Computed values

a vacancy of W in free-standing monolayer WS2 (2H) under 2% biaxial tension
functional: r²SCAN+rVV10
thermodynamically stable charge state with the Fermi level at mid-gap: 0.00 e

O_B–H_ad complex in free-standing monolayer h-BN
functional: rev-vdW-DF2
thermodynamically stable charge state with the Fermi level at mid-gap: 0.00 e

Br-for-Te substitution in a freestanding 2H-phase MoTe₂ monolayer
functional: rev-vdW-DF2
thermodynamically stable charge state with the Fermi level at mid-gap: 1 e

Se_i within the layer of freestanding monolayer WSe₂ (2H phase) under a biaxial tensile strain of 2%
functional: rev-vdW-DF2
thermodynamically stable charge state with the Fermi level at mid-gap: 0.00 e

Al-for-Mo substitution in a freestanding 2H-phase MoS₂ monolayer
functional: HSE06 hybrid DFT
remark: a charge is only barely stable
thermodynamically stable charge state with the Fermi level at mid-gap: 0.00 e
most positive stable charge state: 1 e
most negative thermodynamically stable charge: -2 e

free-standing single layer of GaSe with one Se atom missing
functional: r²SCAN+rVV10
thermodynamically stable charge state with the Fermi level at mid-gap: 0.00 e

two adjacent Se vacancies on the same face of suspended single-layer 1T-PtSe₂
functional: dielectric-dependent range-separated hybrid r²SCAN
thermodynamically stable charge state with the Fermi level at mid-gap: 0.00 e
most positive stable charge state: 1 e
most negative thermodynamically stable charge: -1 e

complex of Ti_Mo and a nearby H adatom in unsupported monolayer 2H-MoSe₂
functional: rev-vdW-DF2
thermodynamically stable charge state with the Fermi level at mid-gap: -1 e

Sb_ad on free-standing ML phosphorene
functional: rev-vdW-DF2
thermodynamically stable charge state with the Fermi level at mid-gap: 0.00 e

C_Cl in free-standing monolayer BiOCl
functional: HSE06 hybrid DFT
remark: a further charge may be stable
thermodynamically stable charge state with the Fermi level at mid-gap: 2 e
most positive stable charge state: 2 e
most negative thermodynamically stable charge: -2 e

F_Se in free-standing monolayer InSe
functional: dielectric-dependent range-separated hybrid r²SCAN
thermodynamically stable charge state with the Fermi level at mid-gap: 1 e
most positive stable charge state: 1 e
most negative thermodynamically stable charge: -1 e

free-standing single layer of SnO with one O atom missing
functional: r²SCAN+rVV10
remark: a further charge may be stable
thermodynamically stable charge state with the Fermi level at mid-gap: 0.00 e